| formula | symmetry | system | theory | remark | result |
|---|---|---|---|---|---|
| Ru2Al3 | I4/mmm | Au substituting for Ru | r²SCAN | not checked against measurements | solution energy (against bulk Au and bulk Ru) 0.72 eV |
| PtAl2 | Fm-3m | Zr substituting for Pt | r²SCAN | not checked against measurements | solution energy (against bulk Zr and bulk Pt) 4.54 eV |
| ZrN | Fm-3m | Br at an interstitial site, ground-state configuration, Br kicks out N and occupies its site, 4 N + 6 Zr neighbours, host N off lattice sites, Br supplied by HBr with H2 evolved | PBEsol on rescaled r²SCAN geometries | not checked against measurements; the small cell strains the interstitial, raising its energy | solution energy (without zero-point energy) 9.43 eV; solution energy (with zero-point energy from r2SCAN) 9.45 eV |
| HfC | Fm-3m | Mn substituting for C | PBEsol on r²SCAN geometries | not checked against measurements | solution energy (against bulk Mn and diamond) 6.45 eV |
| WSi2 | I4/mmm | C trapped at a vacancy of Si, C next to 1 Si and 4 W, including the vacancy's formation, C taken from CH4 with release of H2, removed Si referred to the pure element | PBEsol on rescaled r²SCAN geometries | not checked against measurements; vacancy energies converge slowly with the cell's size in this crystal | solution energy (without zero-point energy) 5.10 eV; solution energy (with zero-point energy from r2SCAN) 4.51 eV |
| Ta5N6 | P63/mcm | Ru on Ta's site, the lowest of the inequivalent sites | r²SCAN | not checked against measurements; the ideal crystal is unstable in this method | solution energy (against bulk Ru and bulk Ta) 2.47 eV |
| ZrSi2 | Cmcm | Ga substituting for Zr, rich limits from the elemental reference phases or the onset of spontaneous vacancy formation, neglecting secondary compound phases | r²SCAN | not checked against measurements | solution energy (Zr-rich, Ga from bulk Ga) 4.17 eV; solution energy (Si-rich, Ga from bulk Ga) 2.58 eV |
| CoSi2 | Fm-3m | In at an interstitial site | r²SCAN | not checked against measurements; it pushes an atom of Si off its site | solution energy (against bulk In) 3.38 eV |